Computed values

HSE06 hybrid DFT predicts that Sn substituting for Ge (site 1 of 2) in La8Ge5Bi in I-4 (1 in 10) has a substitutional energy of 0.18 eV.

SevenNet-0 (machine-learned potential) gives BaIrO6Pt in P312, #149 (remark: without LO-TO splitting) an ω_max(Γ) of 596 1/cm.

DFT (PBEsol) gives Ni6Sc2Si in P-3m1, #164 a lowest ω_opt(Γ) (< 0 if imaginary) of 125.0 1/cm.

r2SCAN meta-GGA gives a neutral missing gallium atom (site 5 of 8) in a sheet of Ga4SSeTe2 (32-atom simulation cell) a total spin moment per cell of 1 Bohr magnetons and a largest atomic spin magnetic moment of 0.271 Bohr magnetons.